According to r²SCAN+rVV10, AmFrI3 (space group No. 63) has a magnetic moment at the Am site of 6.71 μB.
According to r²SCAN, Au2Cu5Rh (space group No. 139) has a lightness in the CIE L*a*b* color space of 85, a CIE a* of 1, a b* value of 6 and a CIELAB chroma C* of 6.
According to r²SCAN, SnPd2Ca (space group No. 59) (remark: metallic, and in good metals electrons carry most of the heat) has a Pugh's ductility index (B/G) of 2.51, a longitudinal sound velocity of 3.23 km s⁻¹, a shear wave velocity of 1.65 km s⁻¹, an average speed of sound of 1.85 km s⁻¹, a characteristic Debye temperature Θ of 199 K and a glass limit of κ_lat of 0.47 W m-1 K-1.
At the r²SCAN level, Rh2VAl (space group P4/mmm) shows a largest local spin moment inside an integration sphere of 1.04 μB.
At the r²SCAN level, RhSr3TlO6 (space group No. 167) shows a conduction-band density-of-states effective mass of 0.58 m_e, a conduction-band effective DOS at 300 K of 1.1e+19 cm⁻³, an energy separation to the next conduction band of 0.78 eV, a m_h of 2.9 m_e, a hole DOS mass m_dh of 6.5 m_e and a 300 K effective density of valence-band states N_V of 4.2e+20 cm⁻³.
At the r²SCAN level, IrVGe (space group No. 187) shows a DOS at the Fermi level (SOC included) of 0.62 per eV per atom.
At the r²SCAN+rVV10 level, Tl3CsCl6 (space group No. 14) shows a volume of 32.0 A^3/atom.
At the r²SCAN level, AgZrY2 (space group No. 123) shows a lightness in the CIE L*a*b* color space of 80, a CIE a* of 2, a b* value of 4 and a CIELAB chroma C* of 4.
According to r²SCAN+rVV10, C12H15CuN3O5 (space group No. 2) has an electron effective mass m* of 43.00 m_e.
According to r²SCAN, Zn5Cu3Y2 (space group No. 115) has a worst-axis resistivity scaling figure of merit ρ_0 × λ of 23.0 ×10⁻¹⁶ Ω m².
At the r²SCAN level, KTl3Cr2O8 (space group P-3m1) shows a m_e* in the ab plane of 1.4 m_e and a m_e* along c of 3.0 m_e.
According to r²SCAN, Sc8Y (space group No. 139) has a net magnetic moment μ of 0.92 Bohr magnetons per atom.
At the HSE06 level, InNiFrF6 (space group No. 74) shows a size of the largest magnetic moment inside any nickel atomic sphere of 1.75 μB.
At the r²SCAN level, Cr8P5 (space group No. 38) shows a worst-axis resistivity scaling figure of merit ρ_0 × λ of 112 ×10⁻¹⁶ Ω m².
According to r²SCAN+rVV10, Ta2CrS6 (space group No. 12) has an elastic constant C44 of 40.2 GPa, an elastic constant C55 of 38.9 GPa, an elastic constant C66 of 30.0 GPa, an elastic constant C15 of 16.2 GPa, an elastic constant C25 of 9.3 GPa and an elastic constant C35 of 31.1 GPa.
According to r²SCAN+U, Pu2Ce3O9 (space group No. 119) has a magnetization of 0.57 T and a P(E_F) of 100 %.
According to r²SCAN, MoVB3 (space group No. 63) has a V 3d contribution to N(E_F) in states per eV per V atom of 1.04, a Mo 4d contribution to N(E_F) in states per eV per Mo atom of 0.65 and a B 2p contribution to N(E_F) in states per eV per B atom of 0.063.
According to r²SCAN+rVV10, Y2LaTe3 (space group No. 164) has an average partial charge on lanthanum by Bader partitioning of 1.42 e, an average partial charge on yttrium by Bader partitioning of 1.66 e and an average partial charge on tellurium by Bader partitioning of -1.58 e.
At the r²SCAN level, CaAgF5 (space group P-1) shows a volumetric mass density of 3.56 g/cm3.
According to r²SCAN shifted to the HSE06 gap, Np2N2Se (space group No. 164) has a static refractive index n(0) of 3.27, an ε_∞ of 10.7, a real part of the complex refractive index at 589 nm of 4.90, a zero-frequency electronic birefringence Δn(0) of 0.321, a Δn(589 nm) of 1.893 and an absorption threshold for vertical transitions at α = 1 μm⁻¹ of 1.98 eV.
According to r²SCAN, MoV6 (space group No. 148) has a per-atom electron population of the occupied V(3d) states of 4.0, a DOS-weighted average of E − E_F over occupied V 3d states of -1.37 eV, a per-atom electron population of the occupied Mo(4d) states of 5.5 and a DOS-weighted average of E − E_F over occupied Mo 4d states of -2.30 eV.
According to HSE06, UFr2Br6 (space group No. 225) has a calculated E_g^dir of 3.16 eV.
According to r²SCAN+U, Co2ZnSrF8 (space group No. 10) has an elastic constant C44 of 23.7 GPa, an elastic constant C55 of 71.4 GPa, an elastic constant C66 of 28.6 GPa, an elastic constant C15 of 4.2 GPa, an elastic constant C25 of 22.5 GPa and an elastic constant C35 of 10.7 GPa.
According to r²SCAN, RuSrF6 (space group No. 2) has a largest local spin moment inside an integration sphere of 1.16 μB.
According to r²SCAN, Zn2Ru5B4 (space group No. 55) has a minimum B–B interatomic distance of 1.90 angstrom, a nearest-neighbour Ru–B distance of 2.16 angstrom and a nearest-neighbour Zn–B distance of 2.47 angstrom.
At the r²SCAN level, PtNi7Co4 (space group No. 2) shows an elastic constant C45 of -1.3 GPa, an elastic constant C46 of 39.0 GPa and an elastic constant C56 of 0.0 GPa.
At the r²SCAN+rVV10 level, Sr4Ag3Bi8 (space group P-4m2) shows an imaginary part of the dielectric constant due to interband transitions at 3 eV of 7.4 and an imaginary part of the dielectric constant due to interband transitions at 5 eV of 6.5.
At the r²SCAN level, InMoNb2 (space group No. 123) shows a reflectance dip wavelength of 660 nm and a reflectance R(λ_dip) of 55 %.
At the r²SCAN+U level, NiTeO4 (space group No. 74) shows an elastic constant C44 of 71.8 GPa, an elastic constant C55 of 55.7 GPa and an elastic constant C66 of 34.1 GPa.
At the r²SCAN level, Ba3ScNb2O9 (space group P-3m1) shows a per-atom electron population of the occupied O(2p) states of 5.0 and a DOS-weighted average of E − E_F over occupied O 2p states of -5.23 eV.
According to HSE06, CrInCdO4 (space group No. 74) has a calculated E_g^dir of 2.92 eV.
According to r²SCAN, Ti7P4 (space group C2/m) has a bulk modulus under hydrostatic loading of 159 GPa.